Within HSEsol, rubidium magnesium antimonide (RbMgSb) (space group P-6m2) is found to have a calculated least direct gap of 1.38 eV, a density of 3.46 g/cm³ and an energy above competing phases of 148 meV/atom.